DFT results

Mo (110), bare, tetrakis(dimethylamido)hafnium adsorbed on a full inhibitor layer of trimethoxy(propyl)silane (bound by Si(nPr)(OMe)3 → SiC5H13O2* + CH2O* + ½ H2; 2.0 per nm²), less one molecule per cell,, in-plane cell area 1.54 nm² by transition-state theory on optB88-vdW//r2SCAN+rVV10 (remark: not checked against measurements; with estimated vibrations) -> base-10 logarithm of the rate constant for desorption of the intact molecule in s⁻¹ at 150 °C 11.3
Zn at the Σ5 (210)[001] symmetric tilt grain boundary in fcc Rh, substituting for Rh, 3.1 solute atoms per nm² by PBEsol + Landauer transport (remark: the same calculation in r2SCAN missed its lab check on pure metals' clean boundaries; may not be converged) -> impurity-induced excess boundary resistance (resistance × area) 0.198 fΩ m², specific resistance 0.516 fΩ m², mean electron reflection probability 54.7 %, area-normalised Landauer conductance, G/A 1.061 ×10¹⁵ S/m²